DFT results

Ca2ScCu9 (C2/m), (100) surface, 4.1 Å film | DFT (r2SCAN) | E_vac − EF 3.27 eV